Calculated properties

compound & system & theory & Ni(3d) character of the attached electron's orbital in the anion's rearranged structure [%] & C(2p) character of the attached electron's orbital in the anion's rearranged structure [%] & Ni(4s) character of the attached electron's orbital in the anion's rearranged structure [%] & RMS radius of the excess-electron orbital in the rearranged anion [angstrom] \\
\hline
gaseous Ni(EtCp)2 & name: bis(ethylcyclopentadienyl)nickel & ωB97M-V//ωB97X-D3(BJ) & 70 & 21 & 8 & 1.6 \\